Calculated properties

* CuSe2 (copper diselenide) in Pnnm, #58, (110) surface plane, d_slab = 7.9 Å: GGA-PBEsol (remark: doubtful: it includes the strain energy of another functional's geometry) specific surface energy 0.60 J/m^2
* PtPdSi in I-4m2, #119, Cu substituting for Pd, 1 out of 8: GGA-PBEsol lattice constant a 4.004 Å, c-axis lattice parameter 5.646 Å, mean dopant–neighbour distance over the 4 closest atoms 2.438 Å, per-atom volume change ΔV/V_0 -0.478 %
* In3Ga3Se4Te2 in Cm, #8: PET-MAD-S 1.6+D3(BJ) (machine-learned potential) B_0 28 GPa
* Fe3Ge2 in P-6m2, #187, (11-20) surface plane, d_slab = 7.9 Å: GGA-PBEsol work function Φ 4.79 eV
* pyrite-type zinc disulfide: MACE-MPA-0 (machine-learned potential) cell volume per atom 18.3 Å^3/atom
* Ga3AlAs4 in Amm2, #38, Bi substituting for As (next to 4 Ga), 1 out of 16: HSE06@PBE calculated widest DOS gap near the Fermi level E_F 0.891 eV, calculated E_gap (HOMO-LUMO) 0.891 eV; vs lab value: Ga0.75Al0.25As (alloy, F-43m): band gap = 1.81 eV (film, 300 K, direct, reflectivity)
* YN (yttrium mononitride) in P6_3/mmc, #194, neutral missing N atom, N-rich case, periodic cell with 48 atoms: GGA-PBEsol formation enthalpy 3.62 eV
* 2H-silicon carbide in P6_3mc, #186, (10-10) surface plane, 16.0 Å film with H-terminated surfaces: HSE06 hybrid DFT valence band maximum below the vacuum level 5.53 eV
* Ru, (001) film, about 10 Å thick, with Co for the outermost Ru: DFT-LDA DOS within ~0.2 eV of E_F 1.752 states/eV per atom, spin polarization near the Fermi level -26.20 %, maximum atom-resolved spin moment 1.176 μB
* alpha-lithium iodate: r2SCAN meta-GGA m_e* 0.90 mₑ
* LiZn, (111) slab, thickness ≈ 11 Å, Cu substituted for the outermost Li: GGA-PBE DOS within ~0.2 eV of E_F 0.379 states/eV per atom
* CuPt-ordered AlGaAs2 in R3m, (11-20) surface, 6.0 Å film: HSE06@PBE electron affinity 4.71 eV